DFT results

- ZnInGaO4 (R3m), cobalt incorporated on the indium sublattice (Co_In), ordered structure, charge state +1, 1 unpaired electron: PBEsol (remark: its small supercell probably lowers the symmetry) interatomic separation r(Co-O) for the 4 O atoms closest to Co 1.94 Å, Co–O distance (5th nearest O atom) 1.96 Å, Co–O distance (6th nearest O atom) 1.97 Å